- Ta4Cr3 (P6/mmm), neutral vacancy on the Cr sublattice, 28 atoms per supercell: r²SCAN mean outward displacement of first-shell atoms from the defect site -0.018 Å, maximum atomic displacement in the host lattice 0.093 Å
- Cd2HgZn3Se6 (Cm), neutral Hg on the Cd site (site 1 of 2), 36 atoms per supercell: HSE06 mean outward displacement of first-shell atoms from the defect site 0.013 Å, maximum atomic displacement in the host lattice 0.019 Å